Computed values

Formula & System & Method & Remark & Transition-state energy (relative to the separated reactants) [eV] & Activation barrier (from the adsorbed state) [eV] \\
\hline
bare (110) face of tungsten & reaction [C5H7O2]* + Ta(NMe2)5 → NMe2* + [C5H7O2]Ta(NMe2)4* (Ta(NMe2)5 = pentakis(dimethylamido)tantalum) at a full inhibitor layer of acetylacetone (enol) (bound by Hacac → C5H7O2* + ½ H2; 2.7 per nm²), less one molecule per cell,, in-plane cell area 1.48 nm² & rev-vdW-DF2//r2SCAN+rVV10 & not checked against measurements; from a constrained structure, not a true saddle & 2.47 & 3.37 \\
a-SiO$_{2}$ with a surface OH coverage of 4.1 per nm² & reaction MoF6 → MoF5* + F* at a full inhibitor layer of butylphosphonic acid (bound by BuPO3H2 + OH* → PC4H10O3* + H2O; 3.4 per nm²), less one molecule per cell,, in-plane cell area 1.45 nm² & HSE06-D3(BJ)//r2SCAN+rVV10 & not checked against measurements; an unconfirmed saddle; one patch of a glass that a learned potential made; the slab has a lower form & 0.75 & 1.71 \\